{"formula": "orthorhombic ZrNbN2", "sg": "Imma", "xc": "optB86b-vdW", "remark": "doubtful: it includes the strain energy of another functional's geometry", "formation energy [eV per atom]": -1.55}